Within LC-ωPBE, a Si dangling bond bonded to two O atoms and one Si atom near the interface between SiO₂ and Si(110) (1.4 Å into the amorphous SiO2 from interface 1, total charge 0, reaction: Si• + HF → Si-F + H) (remark: one path at one site in one model; the released atom ends up bonded, not free; more than one step, with one saddle converged; not checked against measurements) is found to have a relative energy of the transition state (zero: separated neutral dangling bond and HF gas molecule) of 0.44 eV.
Within DFT-r2SCAN, a silicon dangling bond back-bonded to three silicon atoms near the interface of Al₂O₃ with Si(001) (0.9 Å into the Si from interface 1, the upper (001) face of Si against Al2O3, total charge 0, reaction: Si• + HF → Si-F + H) (remark: one path at one site in one model; the released atom ends up bonded, not free; more than one step, with one saddle converged; not checked against measurements) is found to have a relative energy of the transition state (zero: separated neutral dangling bond and HF gas molecule) of 0.12 eV.